Simulation summary

Co2 Ni3 Se8 Zn3 [P4̄] / r2SCAN / net spin moment: 0.0 μ_B/atom
Au1 Fe1 S2 [I4̄2d] / r2SCAN / maximum altermagnetic spin splitting: 0.20 eV / mean altermagnetic spin-splitting energy ⟨ΔE⟩: 0.033 eV / stabilization energy of the best altermagnetic state over the best non-altermagnetic state: 151.3 meV per magnetic atom
Nb1 Po4 Tl3 [I4̄3m] / r2SCAN+rVV10 / ΔE_f: -0.2 eV atom⁻¹
Gd1 Si1 Ti1 [P4/nmm] / r2SCAN+rVV10 / D_calc: 6.20 g/cm³ / energy above the convex hull of competing phases: -32 meV/atom / crystal binding energy relative to isolated atoms: 5.41 eV atom⁻¹ / D(E_F): 0.40 per eV per atom
Ca1 Mo1 O3 [P2₁/c] / r2SCAN+U / largest atomic magnetic moment: 1.10 Bohr magnetons / magnetization: 0.00 T / lowest energy among non-FM spin configurations, referenced to FM: -35 meV per magnetic atom
Cu1 F6 In1 [P3̄1c] / r2SCAN / ΔE_f: -2.2 eV atom⁻¹
Al1 I1 Rb2 S2 [Ama2] / HSEsol / calculated direct band gap: 4.28 eV / D_calc: 2.89 g/cm³ / energy above the convex hull of competing phases: 35 meV/atom
Mn1 O4 Sb1 [I4₁/a] / HSE06+D3 / largest atomic magnetic moment: 3.32 Bohr magnetons / magnetization: 0.71 T / lowest energy among non-FM spin configurations, referenced to FM: -1 meV per magnetic atom
CsLaO2 [P-3m1] / HSE06 / calculated bandgap: 2.7 eV
Ni1 P2 Ta4 [Cmcm] / r2SCAN / net spin moment: 0.0 μ_B/atom
Ni2 Sn1 Zr2 [P4/mbm] / r2SCAN / net spin moment: 0.0 μ_B/atom
Ga2 Hf1 Se4 [P3m1] / HSE06 / calculated bandgap: 1.2 eV